Simulation summary

| Formula | Space group | Theory | Result |
|---|---|---|---|
| CdTcO$_4$Cl | C2/m | r2SCAN | volume 20.2 Å³/atom |
| Ba$_3$Al$_2$F$_{12}$ | Pnnm | r2SCAN | electron mass (along b) 0.50 m_e; electron mass (along a) 0.50 m_e; electron mass (along c) 0.51 m_e |